Computed values

When Si_C near the interface of 4H-SiC(11-20) capped with nitrided SiO2 (in 4H-SiC, d = 3.8 Å from interface 2, site CN = 4 (Si)) is calculated with r2SCAN meta-GGA (remark: one site in one model; shallow levels aren't counted), the lowest-formation-energy charge state with the Fermi level at the valence band edge of 4H-SiC is 1 e and the stable charge state for E_F at the 4H-SiC conduction band minimum is 0.00 e.